Calculated properties

formula & space group & method & remark & ΔE_f [eV/atom] \\
\hline
NbTaHfTe6 & Cm & SOGGA & doubtful: it includes the strain energy of another functional's geometry & -0.50 \\
CaHfSiO5 & C2/c & TM & doubtful: it includes the strain energy of another functional's geometry & -3.30 \\